Calculated properties

formula; space group; case; theory; remark; result; experiment
ReO3-type WO₃; -; -; r2SCAN; -; calculated E_gap 0.92 eV; WO3 (phase not stated): band gap = 2.7 eV (indirect, approximate)
ZrCrAlC; #187; (112̄0)-oriented surface, 7.7 Å film; PBEsol; -; "⟨d_NN⟩ 2.174 Å; distance between the top and bottom atomic planes of the slab 6.538 Å; min. internuclear distance 1.898 Å"; -
9R Li; -; (0001)-oriented surface, 22.3 Å film; r2SCAN; -; "⟨d_NN⟩ 3.022 Å; distance between the top and bottom atomic planes of the slab 19.99 Å; min. internuclear distance 2.960 Å"; -
TiIrO4; Pmn21; (100) surface, 9.2 Å film; HSE06; doubtful: it includes the strain energy of another functional's geometry; specific surface energy 1.94 J/m2; -